Computed values

- reaction SiHBrI(g) → SiBrI(g) + H(g): r²SCAN-D4//ωB97X-D3(BJ) (remark: not checked against measurements) bond dissociation energy at 0 K 2.25 eV
- regular O site near the interface between amorphous In3GaZn2O8 and amorphous Al2O3 on top of it, 2.8 Å into the amorphous In3GaZn2O8 from interface 2, total charge +1, reaction: O-H → H on another O, sought towards the channel's middle: HISS (remark: one path at one site in one model; not checked against measurements) forward barrier 0.19 eV, reverse barrier 0.21 eV, reaction energy (final less initial state) -0.02 eV